Simulation summary

Formula, System, Functional, Remark, Mean electrostatic potential at the atomic positions in layer 2 referenced to that in layer 1 (bottom layer counted first) [mV], Interlayer electron transfer from layer 1 up to layer 2 [×10¹² cm⁻²], Mean electrostatic potential at the atomic positions in layer 3 referenced to that in layer 2 (bottom layer counted first) [mV], Interlayer electron transfer from layer 2 up to layer 3 [×10¹² cm⁻²], Mean electrostatic potential at the atomic positions in layer 4 referenced to that in layer 3 (bottom layer counted first) [mV], Interlayer electron transfer from layer 3 up to layer 4 [×10¹² cm⁻²]
4-layer GaS with AbbA CaaC BccB CbbC stacking, "sites lettered from the bottom, anions in capitals", r2SCAN+rVV10, not checked against measurements, 16.6, -0.53, 11.0, -0.52, -6.3, 0.03